Calculations on the fcc Cu Σ13 (431)[$\bar{1}$11] symmetric tilt grain boundary containing Ru (one impurity atom per 0.98 nm²) with r2SCAN (remark: only its sign was checked against measurements) yield a change in Griffith work of interfacial separation per solute atom (Rice-Wang, negative if embrittling), solute kept at the site where cleavage finds it of 0.53 eV and a change in work of separation per area, solute retained at the site exposed by cleavage of 0.09 J m-2.

With PBEsol, we obtain for Al at the fcc Rh Σ9 (114)[1$\bar{1}$0] symmetric tilt GB (one impurity atom per 1.23 nm²) (remark: only its sign in r2SCAN was checked against measurements; the fracture surfaces are metastable) a Rice-Wang change in work of separation per solute atom, solute at its most stable site on either fracture surface (negative if embrittling) of -0.24 eV.

With PBEsol, we obtain for Pb at the fcc Al Σ9 (221)[1$\bar{1}$0] symmetric tilt GB (one impurity atom per 0.96 nm²) (remark: only its sign in r2SCAN was checked against measurements) a change in Griffith work of interfacial separation per solute atom (Rice-Wang, negative if embrittling), solute kept at the site where cleavage finds it of -0.83 eV.

Calculations on the (21$\bar{3}$1) twin boundary in hcp Ru with Si solute (one impurity atom per 0.93 nm²) with r2SCAN (remark: only its sign was checked against measurements; the host has moments that may be an artifact) yield a Rice-Wang change in work of separation per solute atom, solute at its most stable site on either fracture surface (negative if embrittling) of -0.75 eV and a change in work of separation per unit area (solute at its most stable site on either fracture surface) of -0.13 J m-2.

With r2SCAN, we obtain for the Σ3 (111)[1$\bar{1}$0] symmetric tilt CSL boundary in CsCl-type NiAl with Al substituted by S (one impurity atom per 0.57 nm²) (remark: not checked against measurements) a Rice-Wang change in work of separation per solute atom, solute at its most stable site on either fracture surface (negative if embrittling) of -2.36 eV, a change in work of separation per unit area (solute at its most stable site on either fracture surface) of -0.67 J m-2 and a free surface segregation energy E$_{seg}$ (bulk NiAl substitutional reference, solute in its lowest-energy site on either fracture surface, exothermic negative) of -3.32 eV.

With RPBE, we obtain for Mn at the coincidence interface of Ir(111) with Ti-terminated TiN(111) (one solute atom per 1.02 nm², matched at 16:13 surface cells, rotated by 13.9°, TiN strained by 0.8% and 0.8%) (remark: the same calculation in r2SCAN missed its lab check; an idealized interface, with no sites tried inside the TiN; the conductor would break within itself first) a free-surface minus interface segregation energy per solute atom (Rice-Wang, negative = embrittling), with the solute on the TiN fracture surface of 1.30 eV.

Calculations on germanium solute at the Σ3[1$\bar{1}$0](112) symmetrical tilt grain boundary in body-centered cubic molybdenum (one impurity atom per 0.73 nm²) with RPBE (remark: only its sign in r2SCAN was checked against measurements) yield a Rice-Wang change in work of separation per solute atom, solute at its most stable site on either fracture surface (negative if embrittling) of -1.59 eV.

Calculations on N at the coincidence interface of Mo(110) with Ti-terminated TiN(111) (one solute atom per 0.98 nm², matched at 14:13 surface cells, rotated by 0.8°, TiN strained by 0.2% and -2.7%) with RPBE (remark: the same calculation in r2SCAN missed its lab check; an idealized interface, with no sites tried inside the TiN) yield a free-surface minus interface segregation energy per solute atom (Rice-Wang, negative = embrittling), with the solute on the TiN fracture surface of -0.61 eV.

With r2SCAN, we obtain for O at the Ir(111)/TaN(0001) coincidence interface with Ta-terminated WC-type TaN (1 solute per 1.02 nm², 16:13 surface unit cell match, twist angle 13.9°, TaN strain 2.7% and 2.7%) (remark: this method missed its lab check; an idealized interface, with no sites tried inside the TaN; the host has moments that may be an artifact; the conductor would break within itself first) a Rice-Wang change in cleavage work per impurity atom (negative when embrittling), impurity left on the Ir side of the cleaved interface of 0.79 eV and a solute-induced change in work of separation, with the solute on the Ir side after fracture of 0.12 J m-2.

Calculations on F at the Cu/SiO$_2$ coincidence phase boundary, (111) plane of Cu against the O-terminated (0001) plane of α-quartz SiO$_2$ (1 solute per 0.66 nm², 4:1 surface unit cell match, twist angle 0°, SiO$_2$ strain 2.8% and 2.8%) with r2SCAN (remark: this method missed its lab check; an idealized interface, with no sites tried inside the SiO2; the fracture surfaces are metastable; the conductor would break within itself first; the bare oxygen-rich face may have a lower form) yield a Rice-Wang change in cleavage work per impurity atom (negative when embrittling), impurity left on the Cu side of the cleaved interface of -0.97 eV and a solute-induced change in work of separation, with the solute on the Cu side after fracture of -0.23 J m-2.

With r2SCAN, we obtain for the Σ3 (111)[1$\bar{1}$0] symmetric tilt CSL boundary in CsCl-type IrAl with Al substituted by W (one impurity atom per 0.62 nm²) (remark: not checked against measurements; the fracture surfaces are metastable) a change in Griffith work of interfacial separation per solute atom (Rice-Wang, negative if embrittling), solute kept at the site where cleavage finds it of 1.66 eV, a change in work of separation per area, solute retained at the site exposed by cleavage of 0.43 J m-2 and a surface segregation energy from a substitutional site in bulk IrAl, solute left at its as-cleaved site (negative if bound) of -1.32 eV.

With PBEsol, we obtain for P on the Ni site at the coincidence interface between NiAl(110) and Ta-terminated TaN(0001) in the WC structure (1 solute per 1.51 nm², 13:20 surface unit cell match, twist angle 16.1°, TaN strain 1.5% and -0.6%) (remark: the same calculation in r2SCAN missed its lab check; an idealized interface, with no sites tried inside the TaN; the conductor would break within itself first) a free-surface minus interface segregation energy per solute atom (Rice-Wang, negative = embrittling), with the solute on the NiAl fracture surface of 0.23 eV.

With r2SCAN, we obtain for interstitial H at the Σ11 (113)[1-10] symmetric tilt grain boundary in L12 Al3Sc (one impurity atom per 1.11 nm²) (remark: not checked against measurements) a Rice-Wang change in work of separation per solute atom, solute at its most stable site on either fracture surface (negative if embrittling) of -0.39 eV, a change in work of separation per unit area (solute at its most stable site on either fracture surface) of -0.06 J m-2 and an E(solute at its most stable site on either fracture surface) − E(solute on an interstitial site in bulk Al$_3$Sc) of -1.20 eV.

With RPBE, we obtain for the Ti_Si substitutional defect at the (112) symmetric [1$\bar{1}$0]-tilt grain boundary in C11b MoSi$_2$ (one impurity atom per 0.82 nm²) (remark: not checked against measurements) a Rice-Wang change in work of separation per solute atom, solute at its most stable site on either fracture surface (negative if embrittling) of 0.21 eV.

Calculations on interstitial B at the coincidence interface of Al-terminated θ-CuAl2(001) with O-terminated α-quartz SiO2(0001) (1 solute per 1.08 nm², 3:5 surface unit cell match, twist angle 15°, SiO$_2$ strain 3.5% and -0.4%) with r2SCAN (remark: this method missed its lab check; an idealized interface, with no sites tried inside the SiO2; the partner has distorted; the conductor would break within itself first; the fracture surfaces are metastable; the bare oxygen-rich face may have a lower form) yield a free-surface minus interface segregation energy per solute atom (Rice-Wang, negative = embrittling), with the solute on the CuAl$_2$ fracture surface of 0.72 eV and a shift in the work of separation per unit interface area due to segregation, for cleavage leaving the solute on CuAl$_2$ of 0.11 J m-2.

With PBEsol, we obtain for Al substituting for Ti at the coincidence interface of C54 TiSi2(001) with Si-terminated 3C-SiC(111) (area per solute 0.59 nm², commensurate at 3:7 surface cells, twist angle of 10.7°, in-plane strains of 1.6% and 1% in SiC, lattice axes labelled a < b < c) (remark: the same calculation in r2SCAN missed its lab check; an idealized interface, with no sites tried inside the SiC; includes a transfer of charge that parted faces wouldn't have) a free-surface minus interface segregation energy per solute atom (Rice-Wang, negative = embrittling), with the solute on the SiC fracture surface of -0.71 eV.

With r2SCAN, we obtain for Al at the Σ3 (111)[1-10] symmetric tilt grain boundary in fcc Ir (one solute atom per 0.77 nm²) (remark: only its sign was checked against measurements) a Rice-Wang change in work of separation per solute atom, solute at its most stable site on either fracture surface (negative if embrittling) of -0.21 eV and a change in work of separation per unit area (solute at its most stable site on either fracture surface) of -0.04 J m-2.

With RPBE, we obtain for O impurity at the coincidence interface of (111)-oriented Ir and (0001)-oriented Ti (solute coverage 1 atom per 1.02 nm², 16:13 coincidence cell, 13.9° rotation, Ti strained 2.7% and 2.7%) (remark: the same calculation in r2SCAN missed its lab check; an idealized interface, with no sites tried inside the Ti; the interface's composition is only metastable; a lower structure may exist; a lower, rearranged form isn't counted; the conductor would break within itself first) a Rice-Wang change in cleavage work per impurity atom (negative when embrittling), impurity left on the Ir side of the cleaved interface of 2.58 eV.

With r2SCAN, we obtain for interstitial O at the metastable form of the coincidence interface of Al-terminated θ-CuAl2(001) with Ta-terminated WC-type TaN(0001) (1 solute per 1.08 nm², 3:15 surface unit cell match, twist angle 15°, TaN strain 0.1% and -3.7%) (remark: this method missed its lab check; an idealized interface, with no sites tried inside the TaN; the clean interface may be only metastable; the host has moments that may be an artifact; the conductor would break within itself first; the fracture surfaces are metastable) a free-surface minus interface segregation energy per solute atom (Rice-Wang, negative = embrittling), with the solute on the TaN fracture surface of -1.02 eV and a shift in the work of separation per unit interface area due to segregation, for cleavage leaving the solute on TaN of -0.15 J m-2.

Calculations on Re at the coincidence interface of Cu(111) with β-Si3N4(0001) (one solute atom per 0.50 nm², matched at 9:1 surface cells, rotated by 0°, Si3N4 strained by -0.3% and -0.3%) with RPBE (remark: the same calculation in r2SCAN missed its lab check; an idealized interface, with no sites tried inside the Si3N4; the conductor would break within itself first; the fracture surfaces are metastable) yield a Rice-Wang change in cleavage work per impurity atom (negative when embrittling), impurity left on the Cu side of the cleaved interface of 0.57 eV.

With RPBE, we obtain for interstitial H at the coincidence interface of B20 CoSi(001) with Ru(0001) (solute coverage 1 atom per 0.96 nm², 5:15 coincidence cell, 11.6° rotation, Ru strained 2.5% and -1.4%) (remark: the same calculation in r2SCAN missed its lab check; an idealized interface, with no sites tried inside the Ru; the interface was relaxed in a higher electronic state; the host has moments that may be an artifact; the conductor would break within itself first) a Rice-Wang change in cleavage work per impurity atom (negative when embrittling), impurity left on the Ru side of the cleaved interface of -0.69 eV.

Calculations on Zn at the Cu(111)/TaN(0001) coincidence interface with N-terminated WC-type TaN (1 solute per 0.66 nm², 4:3 surface unit cell match, twist angle 30°, TaN strain -0.6% and -0.6%) with RPBE (remark: the same calculation in r2SCAN missed its lab check; an idealized interface, with no sites tried inside the TaN; the fracture surfaces are metastable) yield a free-surface minus interface segregation energy per solute atom (Rice-Wang, negative = embrittling), with the solute on the TaN fracture surface of 0.48 eV.

Calculations on Mn at the Cu(111)/TiN(111) coincidence interface with N-terminated TiN (1 solute per 0.66 nm², 4:3 surface unit cell match, twist angle 30°, TiN strain -2.4% and -2.4%) with r2SCAN (remark: this method missed its lab check; an idealized interface, with no sites tried inside the TiN) yield a Rice-Wang change in cleavage work per impurity atom (negative when embrittling), impurity left on the Cu side of the cleaved interface of 0.59 eV and a solute-induced change in work of separation, with the solute on the Cu side after fracture of 0.14 J m-2.

Calculations on interstitial C at the (101) twin boundary in NiSi with the MnP structure (one impurity atom per 1.01 nm²) with RPBE (remark: not checked against measurements; the fracture surfaces are metastable) yield a Rice-Wang change in work of separation per solute atom, solute at its most stable site on either fracture surface (negative if embrittling) of -0.82 eV.